First-principles data

Compound  Symmetry  Functional  Result
Sr3Pd4Ge4  I-43m  r2SCAN meta-GGA  volume per atom 22.0 Å³/atom
NdPdSb2  P4/nmm  r2SCAN meta-GGA  volume-normalized absorption cross section of a small nanosphere in water (400–700 nm) 20 μm²/μm³; volume-normalized absorption cross section of a small nanosphere in water (700–1350 nm) 5.5 μm²/μm³